Simulation summary

We ran r2SCAN on CdCu2GeS4 in I-42m and found that its electron effective mass m* is 0.14 m_0.

When Sb3GaS3Se3 in R3 (using the In3GaS3Se3 cell parameters) is calculated with r2SCAN (remark: without LO-TO splitting), the highest phonon wavenumber at q = 0 (without LO–TO splitting) is 309 cm^-1.

When ordered AuGa0.5Al0.5O2 in P-6m2 is calculated with PET-OMAD-S+D3(BJ) (machine-learned potential), the bulk elastic modulus is 185 GPa.

When Ga4Se3S2 in C2/m is calculated with r2SCAN, the lowest zone-center optical phonon frequency (negative if imaginary) is 54.43 cm^-1.

We ran GAM on HfScLuC2 in Imm2 and found that its density of states N(E) averaged over approximately E_F ± 0.4 eV is 0.449 states/eV per atom and its ΔH_mix relative to Sc2HfC2 (Immm) and Lu2HfC2 (Immm) is 17.04 meV/atom.

When Al4Fe5Si in P4/mmm ((110) in-plane biaxial strain of -3%) is calculated with TM, the density of states N(E) averaged over approximately E_F ± 0.2 eV is 0.898 states/eV per atom, the DOS spin polarization near E_F is -63.84 % and the max. atomic spin moment m_s is 0.724 μB.

We ran HSEsol on CdAg in P4/nmm (on the lattice of AuAg) (remark: doubtful: the k-mesh, or the interpolation on it, may be too coarse) and found that its density of states N(E) averaged over approximately E_F ± 0.2 eV is 0.251 states/eV per atom and its average band velocity magnitude at E_F is 12.25 10⁵ m/s.

When CuRu3Ti4 in Pmmm is calculated with HSE12s+SOC, the density of states N(E) averaged over approximately E_F ± 0.2 eV is 0.467 states/eV per atom.